CaSi8C8 (P-3m1), temperature: 300 by Boltzmann equation in PET-MAD, on a structure that the potential relaxed and DFT didn't -> mean phonon thermal conductivity κph at 300 K from the Peierls-Boltzmann equation with a learned interatomic potential 103.85 W/m·K, highest principal lattice thermal conductivity at 300 K from the Peierls–Boltzmann equation with a machine-learned force field 130.44 W/m·K, min. principal κL (300 K, BTE, MLIP) 50.67 W/m·K, max/min LTC anisotropy at 300 K (MLIP-BTE) 2.57, isotopically pure mean κL at 300 K (MLIP, BTE) 114.91 W/m·K, average fractional linewidth Γ/ω at T = 300 K from the phonon BTE with an ML potential 0.26 %
TaNbC (P3m1) by DFT-r2SCAN -> shear modulus 129 GPa, Young's modulus 330 GPa
Ge6As2P6Se3 (P31m) by r²SCAN+D4 -> average volume per atom 23.6 Å³/atom
strontium iron silicide SrFe2Si2 (I4/mmm) by DFT-r2SCAN -> average volume per atom 17.8 Å³/atom
Be10O7N2 (R3m), (10-11) surface by DFT-r2SCAN -> surface energy per unit area 1.51 J/m2
Bi4Ge3Se6S6 (R3c) by DFT-HSE06 -> computed minimum vertical gap between the valence and conduction bands 2.22 eV
wurtzite ZnO (P63mc) by r²SCAN, of the electrons alone, at long wavelengths -> birefringence magnitude 0.015, refractive index n 2.091; vs observed: size of the birefringence = 0.016 (hexagonal, at 589 nm), refractive index = 2.02 (average, white pigment)
TaNi2Zn (Fm-3m) by DFT-r2SCAN -> heat of formation -0.26 eV/atom
ordered In0.4Al0.6Sb (C2), temperature: 300, bands: hse06, carriers: electrons, doping: 19 by strained cells' stresses (r²SCAN+rVV10) -> P-wave modulus M as provided to AMSET 90 GPa
wurtzite ZnSe, bands: hse06, direction: fastest, kelvin: 300, field: 100, length: 50 by ensemble Monte Carlo (on r²SCAN's valleys corrected by HSE06) -> peak drift velocity vp of electrons 1.81 10⁷ cm/s, field required for 90% of maximum electron velocity 22 kV/cm, field Ep at the maximum of the electron velocity-field characteristic 28 kV/cm, drop in electron drift velocity from its peak to its value at twice the peak field 33 %, electron drift velocity vd at E = 100 kV/cm 0.86 10⁷ cm/s, average carrier energy for electrons under a 100 kV/cm applied field 1.111 eV
tantalum boride Ta2B (I4/m) by DFT-r2SCAN -> heat of formation -0.59 eV/atom
barium tin bromide Ba9Sn5Br16 (R-3m) by DFT-r2SCAN -> shear modulus 10 GPa, Young's modulus 27 GPa
SrGe7N10 (Pc), (010) surface by DFT-r2SCAN -> surface energy per unit area 1.50 J/m2
K2LiAsO4 (P21/c) by DFT-PBEsol -> net magnetization 0.00 μB per atom
Sc13Os3Te8 (P-4n2) by r²SCAN+rVV10 -> largest principal plasma frequency 1.26 eV, plasma frequency anisotropy ωp,max/ωp,mid 1.0
HgGe5Si2SbAs (Imm2) by r²SCANh -> D_calc 5.60 g/cm3, energy relative to competing phases 98 meV atom⁻¹